With DFT-LDA, we obtain for Ru$_{3}$LaB$_{2}$ (P6/mmm) an E$_{f}$ of -0.40 eV atom⁻¹.

With r2SCAN+rVV10, we obtain for GaNi$_{4}$Y$_{2}$Ge$_{3}$ (P4mm) an E$_{f}$ of -0.70 eV atom⁻¹.

Calculations on orthorhombic Rh3NiDy4 (Pmmm, orthorhombic) with r²SCAN yield an E$_{f}$ of -0.80 eV atom⁻¹.

Calculations on GdCoGa2 (Cmcm) with r²SCAN yield an E$_{f}$ of -0.47 eV atom⁻¹.

With r²SCAN, we obtain for antiperovskite AlCNd3 an E$_{f}$ of -0.30 eV atom⁻¹.

With r²SCAN, we obtain for Hf$_{6}$InN$_{3}$ (P2$_{1}$/m) an E$_{f}$ of -1.20 eV atom⁻¹.

Calculations on W$_{2}$DyCsO$_{8}$ (P2/c) with r2SCAN+rVV10 yield an E$_{f}$ of -2.80 eV atom⁻¹.

With r2SCAN+rVV10, we obtain for SrPdIn4 (Cmcm) an E$_{f}$ of -0.56 eV atom⁻¹.

With r²SCAN, we obtain for HoGeSi (Cmcm) an E$_{f}$ of -0.61 eV atom⁻¹.

With r²SCAN, we obtain for In$_{4}$Hf$_{3}$ (P4/mbm) an E$_{f}$ of -0.12 eV atom⁻¹.

Calculations on Pr2Zr3O8Cl2 (Pbcn) with r²SCAN yield an E$_{f}$ of -3.49 eV atom⁻¹.

Calculations on AlZn$_{2}$Ag (R-3m) with r2SCAN+rVV10 yield an E$_{f}$ of 0.00 eV atom⁻¹.

With GGA-PBEsol, we obtain for ReW$_{3}$ (Fm-3m) an E$_{f}$ of 0.05 eV atom⁻¹.

With r2SCAN+U, we obtain for Ba3Hf2O7 (I4/mmm) an E$_{f}$ of -3.61 eV atom⁻¹.

Calculations on Ba$_{7}$Sr$_{8}$BiO$_{32}$ (P1) with r²SCAN yield an E$_{f}$ of -1.97 eV atom⁻¹.

Calculations on Y$_{2}$B$_{3}$C$_{2}$ (Cmmm) with r²SCAN yield an E$_{f}$ of -0.61 eV atom⁻¹.

With r²SCAN, we obtain for orthorhombic perovskite praseodymium indate an E$_{f}$ of -2.73 eV atom⁻¹.

Calculations on BiPt$_{2}$La$_{2}$ (P4/mbm) with r²SCAN yield an E$_{f}$ of -1.19 eV atom⁻¹.

With r²SCAN, we obtain for Nb$_{5}$Mg$_{5}$O$_{17}$ (Pnnm) an E$_{f}$ of -2.75 eV atom⁻¹.

Calculations on TlDy (Pm-3m) with r²SCAN yield an E$_{f}$ of -0.45 eV atom⁻¹.

Calculations on VSmO$_{3}$ (Pnma) with r2SCAN+U+rVV10 yield an E$_{f}$ of -3.28 eV atom⁻¹.

Calculations on TaSn2 (Fddd) with r²SCAN yield an E$_{f}$ of 0.01 eV atom⁻¹.

Calculations on ZnCdMg$_{2}$O$_{4}$ (Pmn2$_{1}$) with r²SCAN yield an E$_{f}$ of -2.15 eV atom⁻¹.

Calculations on Pt$_{5}$MgSb (P4/mmm) with r²SCAN yield an E$_{f}$ of -0.54 eV atom⁻¹.